Computed values

Task: estimate the transition-state theory on rev-vdW-DF2//r2SCAN+rVV10 result for the reaction HfCl4 → HfCl3* + Cl* at a full inhibitor layer of butanethiol (bound by BuSH + OH* → C4H9S* + H2O; 5.5 per nm²), less one molecule per cell, on hydroxylated wurtzite ZnO(0001), with 5.6 bridging OH per nm² (1.44 nm² cell, gas at 10 Pa) (remark: not checked against measurements; from a constrained structure, not a true saddle; the polar slab has an unscreened field; the top may be a constrained point on the way into the layer; the top of the way in, as none of the reaction's own was located; with estimated vibrations).
Answer: base-10 logarithm of the unimolecular rate constant from the adsorbed state in s⁻¹ at 250 °C 2.3

Q: What does transition-state theory on ωB97M-V//r2SCAN+rVV10 give for the reaction O-H* + Ru(tmm)(CO)3 → O-Ru(CO)3(tmm·H)* (Ru(tmm)(CO)3 = tricarbonyl(trimethylenemethane)ruthenium) at a full inhibitor layer of (tert-butyl)(dimethylamino)dimethylsilane (bound by SiMe2(tBu)(NMe2) + H* → SiC6H15* + C2H7N; 0.7 per nm²) on methylated amorphous SiO2 (a model of SiOCH), with 2.8 Si-CH3 and 1.4 OH per nm² (1.45 nm² cell, gas at 10 Pa) (remark: not checked against measurements; one patch of a glass that a learned potential made; the slab may have a lower form; with estimated vibrations)?
A: The Arrhenius activation energy of the reaction from the adsorbed state at 250 °C is 1.93 eV, the base-10 logarithm of the unimolecular rate constant from the adsorbed state in s⁻¹ at 250 °C is -5.5, the base-10 logarithm of the reverse rate coefficient in s⁻¹ at 250 °C is 2.1 and the base-10 logarithm of the per-site forward rate in s⁻¹ at 250 °C, assuming no reverse reaction is -14.0.

Task: estimate the optB88-vdW//r2SCAN+rVV10 result for the reaction Co(C5H5)* + H2 → CoH* + CpH on TiN(111), with a full layer of O in the places of the next N, and H on one O in three, carrying the product of O-H* + CoCp2 → O-Co(C5H5)* + CpH (0.93 nm² cell) (remark: not checked against measurements; the precursor's own reaction is doubtful; the reference surface isn't in its lowest form).
Answer: desorption energy E_des of the gas-phase product 1.86 eV

Q: What does optB88-vdW//r2SCAN+rVV10 give for HfCl4 adsorbed on a full inhibitor layer of p-toluidine (bound by toluidine + OH* → C7H8N* + H2O; 4.2 per nm²) on amorphous HfO2 with 6.7×10¹⁴ OH/cm² (1.19 nm² cell) (remark: not checked against measurements; one patch of a glass that a learned potential made)?
A: The energy of molecular adsorption, with negative values meaning bound is -0.53 eV.

Q: What does optB88-vdW//r2SCAN+rVV10 give for the reaction [C4H9S]* + HfCp(OMe)3 → OMe* + [C4H9S]Hf(C5H5)(OMe)2 (HfCp(OMe)3 = (cyclopentadienyl)trimethoxohafnium) at a full inhibitor layer of butanethiol (bound by BuSH → C4H9S* + ½ H2; 6.1 per nm²), less one molecule per cell, on clean tungsten (110) surface (1.48 nm² cell) (remark: not checked against measurements; from a constrained structure, not a true saddle; the reference layer relaxed to a lower form)?
A: The E_TS − E(separated reactants) is 2.98 eV and the reaction barrier from the adsorbed state is 3.94 eV.

Task: estimate the optB88-vdW//r2SCAN+rVV10 result for HfCl4 adsorbed on a full inhibitor layer of 3-hexyne (bound by hexyne → C6H9* + ½ H2; 3.2 per nm²) on bare cubic TaN(100), distorted (1.54 nm² cell) (remark: not checked against measurements; its electronic state is in doubt; the ideal slab's distortion is peculiar to this cell).
Answer: energy of molecular adsorption, with negative values meaning bound -0.60 eV

Q: What does transition-state theory on optB88-vdW//r2SCAN+rVV10 give for the reaction [C6H13S]* + Ru(tmm)(CO)3 → [C6H13S]Ru(tmm)(CO)2* + CO (Ru(tmm)(CO)3 = tricarbonyl(trimethylenemethane)ruthenium) at a full inhibitor layer of hexanethiol (bound by HexSH → C6H13S* + ½ H2; 6.1 per nm²) on clean copper (111) surface (1.48 nm² cell, gas at 10 Pa) (remark: not checked against measurements; a structure isn't fully relaxed; from a constrained structure, not a true saddle; its electronic state is in doubt; the final products' energy is unknown; with estimated vibrations)?
A: The log10 of the site-normalised net rate (s⁻¹) at 150 °C, parallel reactions not considered is -112.8, the log10 of the site-normalised net rate (s⁻¹) at 250 °C, parallel reactions not considered is -91.4 and the log10 of the site-normalised net rate (s⁻¹) at 350 °C, parallel reactions not considered is -76.9.

Q: What does r2SCAN+rVV10 give for the reaction [C2H4S2]H* + Hf(NMe2)4 → [C2H4S2]Hf(NMe2)3* + HNMe2 (Hf(NMe2)4 = tetrakis(dimethylamido)hafnium) at a full inhibitor layer of 1,2-ethanedithiol (bound by ethanedithiol → C2H5S2* + ½ H2; 3.2 per nm²), less one molecule per cell, on clean ruthenium (0001) surface (1.57 nm² cell) (remark: not checked against measurements)?
A: The E_TS − E(separated reactants) is -0.81 eV, the reaction barrier from the adsorbed state is 0.33 eV, the reaction energy from the separated reactants to the adsorbed products is -2.12 eV and the ΔE, separated reactants → separated products is -1.47 eV.

Task: estimate the HSE06-D3(BJ)//r2SCAN+rVV10 result for the reaction Si-H* + MoCl5 → Si-MoCl4* + HCl on (0001) face of beta-Si3N4 carrying 6.0 silicon-hydrogen bonds and 6.0 NH groups per square nanometre (1.50 nm² cell) (remark: r2SCAN+rVV10 missed its lab check on barriers; an approximate top, which may be no true saddle).
Answer: E_TS − E(separated reactants) 0.21 eV

Task: estimate the transition-state theory on HSE06-D3(BJ)//r2SCAN+rVV10 result for the reaction O-H* + MoO2(acac)2 → O-MoO2(acac)* + Hacac (MoO2(acac)2 = bis(acetylacetonato)dioxomolybdenum) at a full inhibitor layer of (dimethylamino)trimethylsilane (bound by SiMe3(NMe2) + H* → SiC3H9* + C2H7N; 2.7 per nm²) on amorphous Al2O3 with 7.2×10¹⁴ OH/cm² (1.11 nm² cell, gas at 10 Pa) (remark: not checked against measurements; from a constrained structure, not a true saddle; one patch of a glass that a learned potential made; the slab has a lower form; the true top may be higher; with estimated vibrations).
Answer: log10 of the site-normalised net rate (s⁻¹) at 150 °C, parallel reactions not considered -13.0, log10 of the site-normalised net rate (s⁻¹) at 250 °C, parallel reactions not considered -11.4 and log10 of the site-normalised net rate (s⁻¹) at 350 °C, parallel reactions not considered -10.2

Task: estimate the transition-state theory on rev-vdW-DF2//r2SCAN+rVV10 result for Mo(CO)6 adsorbed on a full inhibitor layer of acetic acid (bound by AcOH → C2H3O* + O* + ½ H2; 3.9 per nm²) on clean molybdenum (110) surface (1.54 nm² cell, gas at 10 Pa) (remark: not checked against measurements; with estimated vibrations).
Answer: log10 of the equilibrium fractional coverage of the molecular (non-dissociated) precursor state at 250 °C, ignoring its reactions -9.0

Q: What does rev-vdW-DF2//r2SCAN+rVV10 give for the reaction Ru(EtCp)2 → C14H17Ru* + H* (by C-H scission; Ru(EtCp)2 = bis(ethylcyclopentadienyl)ruthenium) at a full inhibitor layer of aniline (bound by aniline → C6H6N* + ½ H2; 4.3 per nm²) on clean NiAl(110) (0.92 nm² cell) (remark: not checked against measurements; from a constrained structure, not a true saddle)?
A: The E_TS − E(separated reactants) is 3.32 eV, the reaction barrier from the adsorbed state is 4.01 eV and the inhibitor-induced shift in transition-state energy (inhibited minus uninhibited surface, each at its best site) is 3.30 eV.